bulk ScF3 in Pm-3m, etch reaction ScF3(s) + 2 Hdmae(g) → ScF(dmae)2(g) + 2 HF(g) (dmae = 2-dimethylaminoethoxide) by r2SCAN+rVV10 → overall reaction energy per atom removed 3.14 eV
LiF(s) in Fm-3m, etch reaction LiF(s) + 2 N2H4(g) → LiF(N2H4)2(g) by r2SCAN+rVV10 → overall reaction energy per atom removed 1.02 eV
HfF4(-111), reaction Hf* + 4 F* + 4 Sn(acac)2(g) → Hf vacancy + Hf(acac)4(g) + 4 SnF(acac)(g) at a top Hf atom (originally bonded to 6 F), 1.78 nm² cell by RPBE//r2SCAN+rVV10 (remark: r2SCAN+rVV10 missed its lab check on which materials etch) → overall reaction energy per atom removed 0.78 eV
CoCl2(10-14) slab with one more CoCl2 unit, reaction Co* + 2 Cl* + 2 HNMe2(g) → Co(NMe2)2(g) + 2 HCl(g) at the added Co atom (originally bonded to 4 Cl), 1.49 nm² slab cell by HSE06-D3(BJ)//r2SCAN+rVV10 (remark: r2SCAN+rVV10 missed its lab check on which materials etch) → overall reaction energy per atom removed 3.79 eV
NiF2(s) in P42/mnm, etch reaction NiF2(s) + HBr(g) → NiFBr(g) + HF(g) by RPBE//r2SCAN+rVV10 (remark: only r2SCAN+rVV10 has a lab check's verdict) → overall reaction energy per atom removed 0.84 eV
MgF2(s) in P42/mnm, etch reaction MgF2(s) + 2 CH3SH(g) → Mg(SCH3)2(g) + 2 HF(g) by ωB97M-V//r2SCAN+rVV10 (remark: only r2SCAN+rVV10 has a lab check's verdict) → overall reaction energy per atom removed 5.59 eV
fluorinated α-Al2O3 (0001) surface with an F coverage of 15.3 nm⁻², reaction Al* + 3 F* + 3 Hacnac(g) → Al vacancy + Al(acnac)3(g) + 3 HF(g) (acnac = 4-iminopent-2-en-2-olate) at a top Al atom (originally bonded to 3 O and 3 F), 1.37 nm² slab cell by rev-vdW-DF2//r2SCAN+rVV10 (remark: r2SCAN+rVV10 missed its lab check on which materials etch) → overall reaction energy per atom removed 3.81 eV
SnF4 (001), reaction Sn* + 4 F* + 2 H2(g) → Sn vacancy + SnH2F2(g) + 2 HF(g) at a top Sn atom (originally bonded to 6 F), 1.65 nm² slab cell by rev-vdW-DF2//r2SCAN+rVV10 (remark: r2SCAN+rVV10 missed its lab check on which materials etch) → overall reaction energy per atom removed 3.72 eV
6-fold site of α-AlF3(01-12), reaction Al* + 3 F* + 3 CF3COOH(g) → Al vacancy + Al(CF3COO)3(g) + 3 HF(g) at a top Al atom (originally bonded to 6 F), 1.92 nm² slab cell by RPBE//r2SCAN+rVV10 (remark: r2SCAN+rVV10 missed its lab check on which materials etch) → overall reaction energy per atom removed 3.79 eV
Cr2O3(s) in R-3c, etch reaction 1/2 Cr2O3(s) + 3 CH3COOH(g) → Cr(CH3COO)3(g) + 1.5 H2O(g) by ωB97M-V//r2SCAN+rVV10 (remark: only r2SCAN+rVV10 has a lab check's verdict; the last uptake includes an O atom's return to its site) → overall reaction energy per atom removed 0.59 eV
CuCl (110), reaction Cu* + Cl* + NH3(g) → Cu vacancy + CuCl(NH3)(g) at a top Cu atom (originally bonded to 3 Cl), 1.60 nm² slab cell by RPBE//r2SCAN+rVV10 (remark: not checked against measurements; the whole slab distorted, so it may not be the real surface) → overall reaction energy per atom removed -0.07 eV
amorphous SiO2 with 1.4 free OH per nm², reaction Si* + 4 HCOOH(g) → Si vacancy holding 4 H + Si(HCOO)4(g) at a top Si atom (originally bonded to 4 O), 1.45 nm² cell by r2SCAN+rVV10 (remark: this method missed its lab check on which materials etch; a state may be metastable; another Si also takes a fifth neighbour, which the equation doesn't show; one patch of a glass that a learned potential made; the site is in a strained three-membered ring; the surface is metastable, as it has a lower form) → overall reaction energy per atom removed -1.62 eV